Calculated properties

| formula | space group | method | result |
|---|---|---|---|
| Ti₃Fe₉O₁₆ | P1̄ | r2SCAN+U | theoretical band gap 1.03 eV |
| Ga₃Ni₁₂Nb | P4/mmm | DFT-r2SCAN | energy of the cheapest swap of two unlike atoms 0.10 eV |
| MgNaSb | P4/nmm | DFT-HSE06 | theoretical band gap 1.60 eV |
| Mg2CdO3 | P-3m1 | the study of doping limits (r2SCAN, against HSE06's band edges) | n-type doping limit below the conduction-band bottom 0.36 eV; p-type doping limit above the valence-band top 0.65 eV |